Simulation summary

When the gas-phase reaction Rh(hfac)(CO)2 → Rh(CO)2 + hfac (hfac: hexafluoroacetylacetonate) is calculated with ωB97M(2)//PBE0-D3(BJ) (remark: not checked against measurements), the ΔH_298K of reaction is 453.6 kJ mol⁻¹.